Formula & Functional & Remark & Log10 of the forward rate constant in s⁻¹ (200 °C) & Log10 of the forward rate constant in s⁻¹ (300 °C) & Log10 of the forward rate constant in s⁻¹ (400 °C) & Log10 of the backward rate constant in s⁻¹ (300 °C, per site at unit coverages) \\
\hline
splitting of Ta(HN(CH3)2)(NH) into Ta(NH) and HN(CH3)2 (all species adsorbed) on nitrogen-terminated epsilon-TaN(10-11) & harmonic transition-state theory on rev-vdW-DF2 & this method missed its lab check on barriers; the barrier may be too low, as DFT didn't follow the whole path; the barrier may be far too high, as the path may not begin at the reactant's lowest pose & 1.3 & 3.4 & 4.8 & 1.6 \\